Calculated properties

N2TaY (space group P6_3/mmc), (11-20)-oriented surface, thickness t = 7.9 Å | r2SCAN | mean distance to the closest neighbouring atom 2.147 angstrom | distance between the top and bottom atomic planes of the slab 6.859 angstrom | shortest nearest-neighbor distance 1.969 angstrom
LiMnO5P (space group P-1), N substitutional on P, sublattice concentration 1/4 | HSE06 | ΔE_sub 10.32 eV